{"compound": "a 5-layer stack of GaS in AbbA BccB CaaC AbbA BccB stacking", "system": "sites lettered from the bottom, anions in capitals", "method": "optB86b-vdW", "remark": "not checked against measurements", "vacuum-aligned VBM (upper-side vacuum) [eV]": -5.873, "CBM energy referenced to the top-surface vacuum level [eV]": -4.150}
{"compound": "H-Si(110) surface with each top Si atom singly terminated", "system": "etch step (*Si)(*SiH)2SiH + H2(g) → (*Si)(*SiH)SiH2 + *SiH2 (H2 breaking the Si-Si chain bond), 1.25 nm² surface cell", "method": "r²SCAN+rVV10", "Si-H distance at the transition state (a bond that the reaction forms, shorter of two) [Å]": 1.67, "Si-H distance at the transition state (a bond that the reaction forms, longer of two) [Å]": 1.78, "TS bond distance of the H–H bond cleaved in the reaction [angstrom]": 1.12, "TS bond distance of the Si–Si bond cleaved in the reaction [angstrom]": 2.82, "lower limit of the transition-state imaginary vibrational frequency [cm⁻¹]": 1330}
{"compound": "hydroxylated α-cristobalite SiO₂(101) (single silanols, 4.9 OH/nm²)", "system": "O atom (in Cl3H2HfO3Sn; bonded to H and Sn; accepting an H bond from O) of the adsorbed product of the step Sn-O-H* + HfCl4 → Sn-O-HfCl3* + HCl (earlier: SnCl4 binds at O-H and loses Cl as HCl, then H2O replaces the grafted group's Cl with OH, releasing HCl (three times)), adsorbed at an areal density of 0.61/nm²", "method": "HSE06 ΔSCF on r²SCAN+rVV10 geometries", "remark": "not checked against measurements; the product may have lower forms", "XPS chemical shift of O 1s vs. O bonded to 2 H in H₂O(g) [eV]": -1.21}
{"compound": "H-transfer step from adsorbed CH₃N(CH₃)CH₂C(CH₂)O to the Cu(111) surface, CH₃N(CH₃)CH₂C(CH₂)O* → CH₃N(CH₃)CHC(CH₂)O* + H*", "method": "r²SCAN+rVV10//rev-vdW-DF2", "remark": "the same calculation in rev-vdW-DF2 missed its lab check", "forward activation barrier from the adsorbed reactant [eV]": 1.07}